| compound | symmetry | system | theory | remark | result |
|---|---|---|---|---|---|
| NaSmSe2 | R-3m | interstitial Se | r2SCAN+rVV10 with HSE06 band edges | further charges may be stable | emission width at 300 K (electron capture at charge +2) 0.58 eV |
| tetragonal SrCu2(BO3)2 (SCBO) | I-42m, tetragonal | - | r2SCAN | - | nearest neighbours (B–O) 1.36 Å; nearest neighbours (Cu–O) 1.92 Å; nearest neighbours (Sr–O) 2.61 Å |
| clinoenstatite (magnesium metasilicate) | - | vacancy on the O sublattice, site 4e at 0.39 0.22 0.51, in the growth that favours it most | r2SCAN with HSE06 band edges | further charges may be stable | formation energy with Fermi level at valence band top (charge +2) -4.96 eV; formation energy with Fermi level at valence band top (charge 0) 1.35 eV; formation energy with Fermi level at valence band top (charge -1) 7.95 eV; formation energy with Fermi level at valence band top (charge -2) 14.92 eV |
| ICl3 | P21/c | Cl vacancy, site 4e at 0.29 0.08 0.32 | DD-RSH-CAM | - | transition level above valence band (+1/0) 1.62 eV; transition level below conduction band (+1/0) 2.30 eV; transition level above valence band (0/-1) 2.18 eV; transition level below conduction band (0/-1) 1.74 eV |
| orthorhombic LaMnSi2 | Cmcm, orthorhombic | dilute-limit Ga incorporation | r2SCAN | it replaces Si; with a chemical potential of -0.33 eV for the replaced atom | heat of solution from its element -0.51 eV |
| orthorhombic RuIr3O8 | Immm, orthorhombic | dilute-limit Fe incorporation | r2SCAN | it replaces Ru | heat of solution at saturation 0.66 eV; change of volume -5.0 Å³ per solute atom; solute moment -1.2 μB |
| chalcopyrite copper aluminum disulfide | - | Mg replacing Al, in the growth that favours it most | r2SCAN with HSE06 band edges | - | formation energy with Fermi level in mid gap -0.23 eV |
| tetragonal Cd2SnSiAs4 | I-4, tetragonal | Dy replacing Cd, site 2c at 0 0.5 0.25, in the growth that favours it most | r2SCAN+rVV10 with HSE06 band edges | - | formation energy with Fermi level at valence band top (charge +1) 1.11 eV; formation energy with Fermi level at valence band top (charge 0) 2.01 eV; formation energy with Fermi level at valence band top (charge -1) 3.70 eV |
| monoclinic silver thiocyanate(010) | - | outermost layer S, subsurface C | r2SCAN | - | tensile surface stress averaged over directions 0.2 N/m |
| 4H-silicon carbide | - | pair made of Ga replacing Si and S replacing C | HSE06 | shallow levels aren't counted | highest stable charge 1 e; lowest stable charge 0 e |
| tetragonal Ba2MnPd3Sb4(100) | P-4m2, tetragonal | outermost layer BaMnPdSb2, subsurface BaPd2Sb2 | r2SCAN+rVV10 | - | work function 3.80 eV |
| alphaII-vanadyl phosphate(001) | - | outermost layer O, subsurface 4 O | r2SCAN+rVV10 | - | cleavage energy 26.2 meV/Å²; tensile surface stress averaged over directions 0.1 N/m |
| GeSb4S7 | P21/m | interstitial H | DD-RSH-CAM | - | transition level above valence band (+1/-1) 1.17 eV; transition level below conduction band (+1/-1) 0.43 eV |
| hexagonal Ba4SrGa5Sn(0001) | P-6m2, hexagonal | outermost layer a half layer of Ba, subsurface SrSn | r2SCAN | - | work function 2.15 eV |
| CaCr1.5V0.5O4 | P21/c, monoclinic | substitutionally disordered alloy | r2SCAN+U | - | mean sizes of spin moments in atomic spheres (Cr) 2.42 μB; mean sizes of spin moments in atomic spheres (V) 1.49 μB |
| BaSnF4 | P4/nmm | - | HSE06 | - | calculated layer band gap 5.08 eV |
| monoclinic Ba3Fe2PtO9 | C2/m, monoclinic | - | r2SCAN | - | states at Fermi level with spin-orbit coupling 0.32 per eV per atom |
| monoclinic Ag2InGaTe2Se2(20-1) | C2, monoclinic | outermost layer AgGaSe2, subsurface AgInTe2, from the bulk band edges | r2SCAN+rVV10 | - | electron affinity 4.90 eV |
| monoclinic Ge2SiO6 | C2/c, monoclinic | Al replacing Ge | r2SCAN with HSE06 band edges | further charges may be stable | emission width at 300 K (electron capture at charge 0) 0.83 eV |
| nowackiite (Cu6Zn3As4S12) | - | (11-20)-oriented surface, outermost layer CuS, subsurface CuS and S, from the bulk band edges | r2SCAN | - | ionization energy 5.17 eV |
| triclinic C10H20CaN2O8S2 | P-1, triclinic | - | r2SCAN+rVV10 | - | exfoliation energy without relaxing the layer 33.9 meV/Å²; layer spacing in the crystal 6.89 Å; shortest contact between layers 1.94 Å |
| anti-K2NiF4-type Ca4Sb2O | - | Se replacing Sb | HSE06 | - | transition level above valence band (+1/0) 1.54 eV; transition level below conduction band (+1/0) 0.00 eV |
| rhombohedral MgGeTe2 | R-3m, rhombohedral | vacancy on the Ge sublattice | r2SCAN+rVV10 with HSE06 band edges | further charges may be stable; Its formation energy is below zero at every Fermi level, so either the crystal takes up this defect in bulk, or a competing phase that would limit it isn't listed | transition level above valence band (0/-1) 0.00 eV; transition level below conduction band (0/-1) 0.63 eV; transition level above valence band (-1/-2) 0.00 eV; transition level below conduction band (-1/-2) 0.62 eV |
| orthorhombic BaMgO2 | Cmcm, orthorhombic | native Mg interstitial, in the growth that favours it most | r2SCAN with HSE06 band edges | further charges may be stable | formation energy with Fermi level at valence band top (charge +2) -3.24 eV; formation energy with Fermi level at valence band top (charge +1) 1.06 eV; formation energy with Fermi level at valence band top (charge 0) 5.68 eV |